Simulation summary

compound  space group  case  experiment  theory  remark  result
Mo3ReTe8  Pmm2  neutral Te vacancy (site 4 of 4), 24-atom cell  -  optB88-vdW  -  N(E) within ~0.4 eV of EF 0.395 states/eV per atom
4H-SiC  -  V_C^0 center (site 1 of 2), supercell size: 32 atoms, chemical potential limit: C-rich  -  PBEsol  -  energy of formation 3.98 eV
Ta4N5  I4/m  S substituting for N (5-fold site), 1 in 20  -  LDA  doubtful: it includes the strain energy of another functional's geometry  energy of substitution 2.70 eV
β-Si3N4 (0001)  -  4.4-Å-thick slab  Si3N4 (amorphous): electron affinity 2 eV  r²SCAN  -  EA 4.39 eV
rocksalt PbS (0 0 1)  -  17.5-Å-thick slab  PbS (Fm-3m): ionisation energy 5 eV (photoemission threshold)  PBEsol  -  ionization potential 4.33 eV
Au3Na2  -  (100)-oriented slab, around 7 angstroms thick, outermost gold swapped out for silver  -  PBEsol  doubtful  N(E) within ~0.2 eV of EF 0.332 states/eV per atom
KCsF2  P4/mmm  -  -  r²SCAN  -  Γ-point frequency of the computational cell's topmost phonon branch 211.2 cm-1
Ni5Gd  P6/mmm  -  saturation moment per atom 1.02 μB (CaCu5 type, 1.4 K)  rSCAN  -  net magnetization 1.47 μB per atom
GaSbTe3  R3m  2D sheet, layer count 1  -  LDA  doubtful  workfunction 4.84 eV
PdK2C2  P-3m1  V_C^0 center, 30-atom supercell, elemental reference states  -  LDA  -  energy of formation 3.61 eV
CdAuSb (1 1 0)  F-43m  11.8-Å-thick slab  -  PBE  -  N(E) within ~0.2 eV of EF 0.352 states/eV per atom
SnGeO4  Cmmm  (010) surface, 6.6 Å film  -  LDA  doubtful: it includes the strain energy of another functional's geometry  γ_surf 1.23 J m-2
CuPt-ordered AlGaAs2 (11-20)  -  6.0-Å-thick slab  -  PBE  -  EA 4.92 eV
Ge2SnSiO8  P1  -  -  LDA  -  CBM effective mass 0.82 m_e
NbHfO4  P-4m2  -  -  PBE  -  unit cell dimension a 3.578 Å; unit-cell parameter c 5.147 Å
Pt2NaSe3  P63mc  -  -  PBEsol  -  enthalpy of formation -0.56 eV per atom